Computed values

Within r2SCAN, the (10-1) facet of Sc3SiSe2 (space group C2/c, #15) (Sc-terminated, with ScSiSe2 beneath) is found to have an E_surf of 0.68 J m-2.

The (100) facet of Ge2ON2 (space group Cmc21, #36) (terminated by a half layer of O, with Ge beneath) was studied in r2SCAN, where its E_surf equals 1.99 J m-2.

Within r2SCAN+rVV10, the (001) facet of CuIn2AsSe2 (space group I-4m2, #119) (terminated by a half layer of Cu, with Se beneath) is found to have an E_surf of 0.37 J m-2.

Within r2SCAN, the (103) surface of BaZn2Si2 (space group I4/mmm) (ending in Zn over Si) is found to have an E_surf of 0.75 J m-2.